Simulation summary

Crystal	System	Theory	Remark	Result
interstitial H in amorphous In-Ti oxide (In:Ti = 5:1)	155-atom sample no. 3	HISS + transition-state theory with r²SCAN prefactors	a learned potential made the glass; the activation energy is too high, to judge by measurements on In-Ga-Zn oxides	log10 D (cm²/s) at 100 °C, q = +1 -20.2; log10 D (cm²/s) at 200 °C, q = +1 -16.3; log10 D (cm²/s) at 300 °C, q = +1 -13.8; log10 D (cm²/s) at 400 °C, q = +1 -12.0
H_i in a melt-quenched a-InGaZnO4 model, dT/dt = -270 K/ps during the quench	sample average	HSE06 + transition-state theory with r²SCAN prefactors	a learned potential made the glass; the activation energy is too high, to judge by measurements	log10 D (cm²/s) at 100 °C, q = +1 -18.7
interstitial H atom in amorphous InGaSnZnO of composition In:Ga:Sn:Zn = 2:1:1:2	sample average	r²SCAN + transition-state theory	a learned potential made the glass; the activation energy is too high, to judge by measurements on In-Ga-Zn oxides	log₁₀(D / cm² s⁻¹) at 100 °C for EF = E_CBM, including trapping at q = -1 -17.8; log₁₀(D / cm² s⁻¹) at 200 °C for EF = E_CBM, including trapping at q = -1 -14.3; log₁₀(D / cm² s⁻¹) at 300 °C for EF = E_CBM, including trapping at q = -1 -12.0; log₁₀(D / cm² s⁻¹) at 400 °C for EF = E_CBM, including trapping at q = -1 -10.5
interstitial H in amorphous In-Ga-Zn oxide (In:Ga:Zn = 5:1:6)	162-atom sample no. 3	HSE06 (relaxed in HSE06) + transition-state theory with r²SCAN prefactors	a learned potential made the glass; the activation energy is too high, to judge by measurements	log10 D (cm²/s) at 100 °C, q = +1 -17.9
interstitial H in amorphous In-Ga-Zn oxide (In:Ga:Zn = 4:1:1)	mean over samples	HISS + transition-state theory with r²SCAN prefactors	a learned potential made the glass; the activation energy is too high, to judge by measurements	log₁₀(D / cm² s⁻¹) at 100 °C for EF = E_CBM, including trapping at q = -1 -20.8; log₁₀(D / cm² s⁻¹) at 200 °C for EF = E_CBM, including trapping at q = -1 -16.7; log₁₀(D / cm² s⁻¹) at 300 °C for EF = E_CBM, including trapping at q = -1 -14.0
H interstitial in amorphous In-Sn-Zn-O (In:Sn:Zn = 3:1:2)	structure 3, 145 atoms per cell	r²SCAN + transition-state theory	a learned potential made the glass; the activation energy is too high, to judge by measurements on In-Ga-Zn oxides	log10 D (cm²/s) at 100 °C, q = +1 -16.3; log10 D (cm²/s) at 200 °C, q = +1 -13.2; log10 D (cm²/s) at 300 °C, q = +1 -11.1; log10 D (cm²/s) at 400 °C, q = +1 -9.7
a-In-Mg-O (In:Mg = 5:1) containing an H_i defect	structure 5, 145 atoms per cell	HSE06 (relaxed in HSE06) + transition-state theory with r²SCAN prefactors	a learned potential made the glass; the activation energy is too high, to judge by measurements on In-Ga-Zn oxides	log10 D (cm²/s) at 100 °C, q = +1 -14.7; log10 D (cm²/s) at 200 °C, q = +1 -12.2; log10 D (cm²/s) at 300 °C, q = +1 -10.5; log10 D (cm²/s) at 400 °C, q = +1 -9.4
H interstitial in amorphous In-Ga-Zn-O (In:Ga:Zn = 1:1:4)	sample average	DD-PBE0 + transition-state theory with r²SCAN prefactors	a learned potential made the glass; the activation energy is too high, to judge by measurements	log₁₀(D / cm² s⁻¹) at 100 °C for EF = E_CBM, including trapping at q = -1 -18.3; log₁₀(D / cm² s⁻¹) at 200 °C for EF = E_CBM, including trapping at q = -1 -14.7